Within HSEsol, a (110)-oriented surface of CuAuSn [F-43m, No. 216] (slab thickness = 8.6 Å) is found to have a theoretical band gap of 0.00 eV.